Computed values

GdMn12 (space group Imm2); r²SCAN; absorption of a small sphere in water (400 to 700 nm): 14 μm²/μm³; absorption of a small sphere in water (700 to 1350 nm): 4.7 μm²/μm³
Mg2Ag2Ga (space group C2/m); r²SCAN; reflectance (450 nm): 73 %; reflectance (550 nm): 73 %; reflectance (633 nm): 72 %; reflectance (650 nm): 71 %